Crystal, Symmetry, Functional, net magnetization [μB per atom]
MnPd2Au, Fm-3m, PBEsol+SOC, 1.14